Simulation summary

## charge-compensated La/Ce co-doped polar orthorhombic HfO2 (Pca2_1) with La on 12.5% and Ce on 6.25% of cation sites and vacancies on 3.12% of O sites, stress-free, one quasi-random Hf26La4Ce2O62 cell, uniform polarization reversal with the polar and spacer layers swapping roles
r2SCAN+rVV10 results
remark: not checked against measurements; the polar phase is strongly distorted
polarisation switching barrier: 36.6 meV per formula unit
total energy change on polarization reversal with the dopant configuration frozen: 10.9 meV per formula unit
P_sp (half the switching charge along c): 30.4 μC/cm2

## polar orthorhombic (Pca21) ZrO2 with Ce on 6.25% of the cation sites, (001) film at +1% biaxial strain, one quasi-random Zr30Ce2O64 cell, lowest unconstrained path found for polarization reversal in 32 formula units
r²SCAN results
remark: not checked against measurements
polarisation switching barrier: 31.4 meV per formula unit

## Ce-substituted Pca2₁ HfO2, 6.25% of cation sites, (001) film at -3% biaxial strain, one quasi-random Hf30Ce2O64 cell, uniform polarization reversal with the polar and spacer layers swapping roles
GGA-PBEsol results
remark: not checked against measurements
polarisation switching barrier: 65.9 meV per formula unit
total energy change on polarization reversal with the dopant configuration frozen: 0.0 meV per formula unit
P_sp (half the switching charge along c): 60.2 μC/cm2

## wurtzite AlN in which Zn replaces 8.33% of the cations and O replaces 8.33% of the anions, stress-free, one quasi-random Al44Zn4N44O4 cell, lowest unconstrained path found for polarization reversal in 48 formula units
DFT-LDA results
remark: not checked against measurements
polarisation switching barrier: 90.8 meV per formula unit

## polar orthorhombic (Pca21) ZrO2, (001) film at -3% biaxial strain, lowest unconstrained path found for polarization reversal in 32 formula units
r2SCAN+rVV10 results
remark: not checked against measurements; the path passes a structure below both polar states
polarisation switching barrier: 26.8 meV per formula unit

## wurtzite GaN doped with 25% Yb on the cation sites, stress-free, one quasi-random Ga36Yb12N48 cell, lowest unconstrained path found for polarization reversal in 48 formula units
r2SCAN+rVV10 results
remark: not checked against measurements
polarisation switching barrier: 84.7 meV per formula unit

## Te-substituted Pca2₁ ZrO2, 12.5% of cation sites, stress-free, one quasi-random Zr28Te4O64 cell, lowest unconstrained path found for polarization reversal in 32 formula units
r²SCAN results
remark: not checked against measurements
polarisation switching barrier: 53.3 meV per formula unit

## polar orthorhombic HfO2 (space group 29) with cation-site Co at 9.38% and compensating O vacancies on 4.69% of the O sublattice, stress-free, one quasi-random Hf29Co3O61 cell, lowest unconstrained path found for polarization reversal in 32 formula units
GGA-PBEsol results
remark: not checked against measurements
polarisation switching barrier: 13.0 meV per formula unit

## polar o-phase (Pca21) ZrO2 containing uncompensated O vacancies at a site concentration of 1.56%, stress-free, Zr32O63 cell, uniform polarization reversal with the polar and spacer layers swapping roles
GGA-PBEsol results
remark: not checked against measurements
polarisation switching barrier: 41.5 meV per formula unit
total energy change on polarization reversal with the dopant configuration frozen: 7.0 meV per formula unit
P_sp (half the switching charge along c): 55.2 μC/cm2

## Ti-substituted Pca2₁ ZrO2, 6.25% of cation sites, stress-free, one quasi-random Zr30Ti2O64 cell, uniform polarization reversal through the tetragonal structure
HSE06 on r2SCAN+rVV10 geometries results
remark: not checked against measurements
polarisation switching barrier: 35.2 meV per formula unit

## polar orthorhombic HfO2 (space group 29) with cation-site B at 12.5% and compensating O vacancies on 3.12% of the O sublattice, stress-free, one quasi-random Hf28B4O62 cell, uniform polarization reversal with oxygen crossing the cation planes, through Pbcm
HSE06 on r2SCAN+rVV10 geometries results
remark: not checked against measurements
polarisation switching barrier: 257.0 meV per formula unit

## wz-GaN:Sr,Ti with 8.33% Sr and 8.33% Ti as percentages of all cation sites, stress-free, one quasi-random Ga40Sr4Ti4N48 cell, uniform polarization reversal through the layered hexagonal structure
r2SCAN+rVV10 results
remark: not checked against measurements
polarisation switching barrier: 395.4 meV per formula unit
total energy change on polarization reversal with the dopant configuration frozen: 14.2 meV per formula unit
P_sp (half the switching charge along c): 126.9 μC/cm2

## polar o-phase ZrO2 with Ce on 12.5% of cation sites, the dopants occupying neighbouring cation planes one after another, perpendicular to the Pca2_1 c axis, stress-free, Zr28Ce4O64 cell, uniform polarization reversal with oxygen crossing the cation planes, through Pbcm
r²SCAN results
remark: not checked against measurements
polarisation switching barrier: 143.4 meV per formula unit
total energy change on polarization reversal with the dopant configuration frozen: -0.1 meV per formula unit
P_sp (half the switching charge along c): 72.7 μC/cm2

## wurtzite Al0.67Sc0.33N doped with 16.7% B on the cation sites, stress-free, one quasi-random Al24Sc16B8N48 cell, uniform polarization reversal through the layered hexagonal structure
GGA-PBEsol results
remark: not checked against measurements
polarisation switching barrier: 156.9 meV per formula unit
total energy change on polarization reversal with the dopant configuration frozen: 32.4 meV per formula unit

## wurtzite GaN with Y on 8.33% of the cation sites, (0001) film at -1% biaxial strain, one quasi-random Ga44Y4N48 cell, uniform polarization reversal through the layered hexagonal structure
GGA-PBEsol results
remark: not checked against measurements
polarisation switching barrier: 525.6 meV per formula unit
total energy change on polarization reversal with the dopant configuration frozen: 0.3 meV per formula unit

## polar orthorhombic Hf0.5Zr0.5O2 (space group 29) with cation-site Ca at 3.12% and compensating O vacancies on 1.56% of the O sublattice, (001) film at 0% biaxial strain, one quasi-random Zr16Hf15CaO63 cell, uniform polarization reversal with the polar and spacer layers swapping roles
HSE06 on r2SCAN+rVV10 geometries results
remark: not checked against measurements
polarisation switching barrier: 52.5 meV per formula unit

## polar orthorhombic ZrO2 (space group 29) with cation-site Ba at 3.12% and compensating O vacancies on 1.56% of the O sublattice, (111) film at -1% biaxial strain, one quasi-random Zr31BaO63 cell, uniform polarization reversal with the polar and spacer layers swapping roles
DFT-LDA results
remark: not checked against measurements
polarisation switching barrier: 50.3 meV per formula unit
total energy change on polarization reversal with the dopant configuration frozen: 37.8 meV per formula unit
P_sp (half the switching charge along c): 52.6 μC/cm2

## polar orthorhombic (Pca21) Hf0.5Zr0.5O2 with Ce on 18.8% of the cation sites, stress-free, one quasi-random Hf13Zr13Ce6O64 cell, uniform polarization reversal with oxygen crossing the cation planes, through Pbcm
HSE06 on r2SCAN+rVV10 geometries results
remark: not checked against measurements
polarisation switching barrier: 164.6 meV per formula unit

## wurtzite AlN doped with 33.3% Er on the cation sites, stress-free, one quasi-random Al32Er16N48 cell, lowest unconstrained path found for polarization reversal in 48 formula units
r2SCAN+rVV10 results
remark: not checked against measurements
polarisation switching barrier: 40.5 meV per formula unit

## wurtzite Al0.83Sc0.17N doped with 8.33% In on the cation sites, stress-free, one quasi-random Al36Sc8In4N48 cell, lowest unconstrained path found for polarization reversal in 48 formula units
GGA-PBEsol results
remark: not checked against measurements
polarisation switching barrier: 77.2 meV per formula unit

## Ti-substituted Pca2₁ Hf0.5Zr0.5O2, 18.8% of cation sites, stress-free, one quasi-random Hf13Zr13Ti6O64 cell, uniform polarization reversal with oxygen crossing the cation planes, through Pbcm
r²SCAN results
remark: not checked against measurements
polarisation switching barrier: 121.8 meV per formula unit
total energy change on polarization reversal with the dopant configuration frozen: 0.2 meV per formula unit
P_sp (half the switching charge along c): 77.1 μC/cm2

## polar orthorhombic HfO2 (space group 29) with cation-site Mg at 3.12% and compensating O vacancies on 1.56% of the O sublattice, (111) film at -2% biaxial strain, one quasi-random Hf31MgO63 cell, uniform polarization reversal through the tetragonal structure
DFT-LDA results
remark: not checked against measurements
polarisation switching barrier: 54.9 meV per formula unit
total energy change on polarization reversal with the dopant configuration frozen: 11.9 meV per formula unit
P_sp (half the switching charge along c): 55.7 μC/cm2

## wz-GaN:Mg,Zr with 4.17% Mg and 4.17% Zr as percentages of all cation sites, stress-free, one quasi-random Ga44Mg2Zr2N48 cell, uniform polarization reversal through the layered hexagonal structure
r2SCAN+rVV10 results
remark: not checked against measurements
polarisation switching barrier: 414.7 meV per formula unit
total energy change on polarization reversal with the dopant configuration frozen: 0.8 meV per formula unit
P_sp (half the switching charge along c): 130.8 μC/cm2

## wurtzite GaN doped with 16.7% Y on the cation sites, (0001) film at +1% biaxial strain, one quasi-random Ga40Y8N48 cell, lowest unconstrained path found for polarization reversal in 48 formula units
r²SCAN results
remark: not checked against measurements
polarisation switching barrier: 81.8 meV per formula unit

## polar orthorhombic (Pca21) HfO2 with Yb on 12.5% of the cation sites and compensating vacancies on 3.12% of the O sites, stress-free, one quasi-random Hf28Yb4O62 cell, lowest unconstrained path found for polarization reversal in 32 formula units
r2SCAN+rVV10 results
remark: not checked against measurements
polarisation switching barrier: 34.0 meV per formula unit

## polar orthorhombic (Pca21) Hf0.5Zr0.5O2 with Sc on 3.12% of the cation sites and Ta on 3.12% of the cation sites, stress-free, one quasi-random Hf15Zr15ScTaO64 cell, lowest unconstrained path found for polarization reversal in 32 formula units
r2SCAN+rVV10 results
remark: not checked against measurements
polarisation switching barrier: 57.1 meV per formula unit

## Lu,Nb-codoped polar orthorhombic HfO2 (Pca2₁) with 12.5% Lu and 12.5% Nb on the cation sites, stress-free, one quasi-random Hf24Lu4Nb4O64 cell, lowest unconstrained path found for polarization reversal in 32 formula units
r²SCAN results
remark: not checked against measurements
polarisation switching barrier: 44.5 meV per formula unit

## wurtzite Ga0.75Sc0.25N doped with 4.17% La on the cation sites, stress-free, one quasi-random Ga34Sc12La2N48 cell, lowest unconstrained path found for polarization reversal in 48 formula units
r2SCAN+rVV10 results
remark: not checked against measurements
polarisation switching barrier: 87.3 meV per formula unit

## polar orthorhombic ZrO2 (space group 29) with cation-site Gd at 6.25% and compensating O vacancies on 1.56% of the O sublattice, (001) film at +1% biaxial strain, one quasi-random Zr30Gd2O63 cell, uniform polarization reversal through the tetragonal structure
DFT-LDA results
remark: not checked against measurements
polarisation switching barrier: 26.8 meV per formula unit
total energy change on polarization reversal with the dopant configuration frozen: 14.2 meV per formula unit
P_sp (half the switching charge along c): 47.8 μC/cm2

## La,Nb-codoped polar orthorhombic ZrO2 (Pca2₁) with 3.12% La and 3.12% Nb on the cation sites, stress-free, one quasi-random Zr30LaNbO64 cell, uniform polarization reversal with oxygen crossing the cation planes, through Pbcm
r²SCAN results
remark: not checked against measurements
polarisation switching barrier: 137.3 meV per formula unit
total energy change on polarization reversal with the dopant configuration frozen: 0.7 meV per formula unit
P_sp (half the switching charge along c): 68.5 μC/cm2

## wurtzite AlN with Gd on 16.7% of the cation sites, (0001) film at 0% biaxial strain, one quasi-random Al40Gd8N48 cell, lowest unconstrained path found for polarization reversal in 48 formula units
r2SCAN+rVV10 results
remark: not checked against measurements
polarisation switching barrier: 64.3 meV per formula unit

## polar orthorhombic HfO2 (space group 29) with cation-site Fe at 6.25% and compensating O vacancies on 1.56% of the O sublattice, stress-free, one quasi-random Hf30Fe2O63 cell, lowest unconstrained path found for polarization reversal in 32 formula units
GGA-PBEsol results
remark: not checked against measurements
polarisation switching barrier: 43.7 meV per formula unit